Calculated properties

PET-OMat-S (machine-learned potential) predicts that PdIrHf2Si2 [Pmc21] has an energy relative to the P21/c order of 8.318 meV/atom.

TM gives CaMgO4 [R-3] (P-1 order with 50% unlike pairs) (remark: doubtful: it includes the strain energy of another functional's geometry) an energy relative to the P21/c order of 32.59 meV/atom.

LDA predicts that SnGeSe2 [Pmc21] (remark: doubtful: it includes the strain energy of another functional's geometry) has an energy relative to the P21/c order of 0.609 meV/atom.

r2SCAN-L gives Nb2ScO6 [P21] (remark: doubtful: it includes the strain energy of another functional's geometry) an energy relative to the P21/c order of 1.154 meV/atom.

r²SCAN predicts that TiTaO4 [Pnc2] (remark: doubtful) has an energy relative to the P21/c order of 5.872 meV/atom.